| Formula | Space group | Case | Method | Result |
|---|---|---|---|---|
| Zr3Ga3Al2 | Pmmm | - | DFT (r2SCAN) | longest distance from Ga to its first shell of neighbours 3.169 Å |
| Sc₂InGaN₄ | Ima2, orthorhombic | pressurized to 7.5 GPa | hybrid DFT (HSE06) | longest distance from Ga to its first shell of neighbours 1.991 Å; change in volume -4.351 % |
| InGaSbAs | Cm | at 1 GPa | DFT (r2SCAN) | longest distance from Ga to its first shell of neighbours 2.702 Å; change in volume -1.752 % |
| In₂Al₂Ga₂Te₅Se | Cm, monoclinic | under uniaxial strain of +1.5% in the [010] direction | HSE06+D3 | longest distance from Ga to its first shell of neighbours 2.699 Å; mean transverse strain -0.439 % |
| InGaTe₂ | I222, orthorhombic | pressurized to 2 GPa | DFT (r2SCAN) | longest distance from Ga to its first shell of neighbours 3.547 Å; change in volume -6.942 % |
| Ga₄Al₃N₃As₄ | Imm2, orthorhombic | +1% biaxial strain parallel to (010) | DFT (r2SCAN) | longest distance from Ga to its first shell of neighbours 2.389 Å; strain normal to the (010) plane -0.601 % |